[harmonic transition-state theory on rev-vdW-DF2] reaction Rh(MeCp)(chd)* → Rh(MeCp)* + chd* on Rh(211), chd: 1,3-cyclohexadiene (remark: this method missed its lab check on barriers; an adsorbate's ring lies on the surface, and has nearly left its metal; DFT didn't follow the whole path): lg(k_fwd/s⁻¹) at 200 °C = 12.0, lg(k_fwd/s⁻¹) at 300 °C = 12.1, lg(k_fwd/s⁻¹) at 400 °C = 12.2, log10 of the reverse reaction rate per site in s⁻¹ at unit coverages and 300 °C = -6.7